Computed values

The (010) surface of Ba2Mn3GaAs4 (C222) was studied in r2SCAN meta-GGA, where its work function equals 1.77 eV.
V5CN4 (No. 187) was studied in r2SCAN meta-GGA, where its energy of formation equals -1.12 eV per atom.
Within r2SCAN meta-GGA, PbThMo10Re2Se4S12 (P-1) is found to have a density of 7.11 g/cm³, an energy above competing phases of 19 meV/atom and a cohesive energy of 5.08 eV/atom.
LiAl4 (I4/m) was studied in r2SCAN meta-GGA, where its energy of formation equals -0.04 eV per atom.